r2SCAN meta-GGA run on Ca2SbTe4Tl (Cmmm) finished: density ρ = 5.71 g cm⁻³, energy above the lowest-energy combination of other phases = 12 meV atom⁻¹, E_coh = 3.31 eV atom⁻¹
HSE06 hybrid DFT run on WTeSe (Cm) finished: computed minimum direct band gap = 1.58 eV
r2SCAN meta-GGA run on Na2O10S3 (C2) finished: optical dielectric constant calculated with r2SCAN = 1.94
HSE06 hybrid DFT run on CsHgSb (P-6m2) finished: computed bandgap energy = 0.00 eV
HSE06 hybrid DFT run on AgClO2Pb (Cmcm) finished: net spin moment = 0.00 μ_B/atom
r2SCAN meta-GGA run on rhombohedral Ni3Se2 (R32) finished: modulus of rigidity = 54 GPa, tensile modulus = 140 GPa
HSE06 hybrid DFT run on Cs3I6La (P42/m) finished: computed minimum direct band gap = 4.27 eV
rev-vdW-DF2 run on BrGeN (Pca21) finished: net spin moment = 0.00 μ_B/atom